Simulation summary

Task: estimate the PBEsol ΔSCF on r2SCAN+rVV10 geometries result for a surface Rh atom (bonded to H and 9 Rh; level with the adsorbate-free surface's top heavy atom; one of 2 alike) beside reacted SiH(NMe2)3 (split into C6H18N3Si (on Rh) and H (on Rh)) on bare Rh(111) (coverage 1.01 per nm²) (remark: its lab check passed, but had no case like this; other products may be lower).
Answer: Rh 3d5/2 core-electron binding energy (CEBE) from E<sub>F</sub> on a scale anchored to one measured line 306.74 eV and Rh 3d5/2 core-level shift with respect to the substrate line -0.48 eV